Computed values

orthorhombic SrNiSn$_2$ in Cmcm, No. 63 by r2SCAN => density 6.54 g/cm^3, decomposition energy (negative if stable) -13 meV per atom, E$_{coh}$ 3.76 eV per atom, DOS at E$_F$ 0.48 per eV per atom
LiMg2Zr in P-6m2 by r2SCAN => density 2.80 g/cm^3, decomposition energy (negative if stable) 84 meV per atom, E$_{coh}$ 2.63 eV per atom, DOS at E$_F$ 0.60 per eV per atom
SrGa2 in I41/amd by r2SCAN => density 5.00 g/cm^3, decomposition energy (negative if stable) 52 meV per atom, E$_{coh}$ 3.05 eV per atom, DOS at E$_F$ 0.57 per eV per atom
hexagonal CsNbS$_2$ in P6$_3$/mmc, No. 194 by r2SCAN => density 5.31 g/cm^3, decomposition energy (negative if stable) 144 meV per atom, E$_{coh}$ 4.53 eV per atom